According to r²SCAN+rVV10, the etch step (*Ge)(*GeH)2Ge(OH) + H2O(g) → (*GeH)2Ge(OH)2 + *GeH (H2O breaking the Ge-Ge back bond) on Ge(110):H (1 H per top Ge) (in-plane cell area of 1.36 nm²) has a newly formed Ge–O bond distance in the product state of 1.79 angstrom and a newly formed Ge–H bond distance in the product state of 1.54 angstrom.